Computed values

Q: What does r2SCAN meta-GGA give for amorphous Sr0.8Mg0.2O1 on GaN (remark: a learned potential made the glass)?
A: The insulator mass density ρ is 4.15 g/cc and the relative permittivity of the insulating film at optical frequencies is 3.28.

Task: estimate the r²SCAN+rVV10 result for orthorhombic Cu₃Sn(100) grown on rhombohedral ScBO₃(101̄1) (remark: this method failed a lab check: work of separation).
Answer: work of separation 0.513 J/m2

Q: What does r²SCAN+rVV10 with HSE06 band edges give for the cubic TiN(100)/tetragonal InGaP₂(100) [zincblende (110)] interface (remark: this method failed a lab check: a barrier's change between two metals on one substrate)?
A: The barrier height Φ_Bn is 0.570 eV and the barrier height Φ_Bp is 1.21 eV.

Task: estimate the r2SCAN meta-GGA result for V in Pt at 750 K.
Answer: free energy of solute segregation to grain boundaries 0.026 eV, minimum segregation energy -0.273 eV and excess volume per solute atom -2.55 Å³